| crystal | symmetry | theory | remark | result |
|---|---|---|---|---|
| O4 Ru1 V1 | Cmmm, #65 | DFT-r2SCAN | - | largest atomic moment 0.96 μB; magnetisation 0.17 T; size of the spin polarisation at Fermi level 80 %; lead of parallel spins over the best other order -38 meV per magnetic atom |
| Mn1 O6 Sn2 | Pbcn, #60 | DFT-r2SCAN | the magnetic order is undecided | largest atomic moment 2.48 μB; magnetisation 0.36 T; lead of parallel spins over the best other order -3 meV per magnetic atom |